CuGeF4 [C2/c, No. 15]
functional: HSE06
remark: doubtful: it includes the strain energy of another functional's geometry
enthalpy of formation: -1.86 eV per atom

Y2MnS4 [Fd-3m, No. 227], +1% uniaxial strain parallel to [001]
functional: rSCAN
effective mass of electrons: 0.29 m₀

HgAlBSnO6 [R3, No. 146]
functional: RPA@r²SCAN
remark: doubtful: it includes the strain energy of another functional's geometry
enthalpy of formation: -1.93 eV per atom

TaW3Se8 [Pmm2, No. 25], +1.6% biaxial strain parallel to (010), zero out-of-plane strain
functional: r²SCAN+D3(BJ)
average nearest-neighbor distance ⟨dNN⟩: 2.550 Å
shortest bond length from W to its first coordination sphere: 2.544 Å
maximum distance from W to its first-shell neighbors: 2.551 Å

TiWCo9Cu [R3m, No. 160], +1.5% uniaxial strain parallel to [1-100]
functional: GGA-PBEsol
average lateral strain: -0.450 %

Sc2Ti2CrAl3 [I-4m2, No. 119]
functional: PET-OMat-S (machine-learned potential)
bulk modulus: 98 GPa

ZrHg2Sb [I-4m2], -1.6% biaxial strain in the (001) plane
functional: HSE06
N(E) within ~0.2 eV of EF: 0.350 states/eV per atom
avg. Fermi velocity vF: 6.127 10⁵ m/s
total energy per atom referenced to zero strain: 6.532 meV/atom
average in-plane stress (tensile positive): -2.741 GPa

ScSb [P63/mmc, No. 194]
functional: GGA-PBEsol
Debye temperature derived from elastic moduli: 304.0 K